LAK on r2SCAN geometries gives an O atom (bonded to 1 In, 1 Ga and 1 Zn; 2.69 Å from the defect) at interstitial H (charge -1; as H on metal; nearest metals Ga at 1.6 Å, Zn at 1.8 Å, Zn at 2.5 Å, Ga at 2.6 Å and Zn at 2.7 Å) in a-InGaZnO₄ model prepared by cooling at 3 K/ps (remark: such values missed their lab check; a learned potential made the glass; usually not the lowest form at this charge) a ¹⁷O C_Q of 4.11 MHz.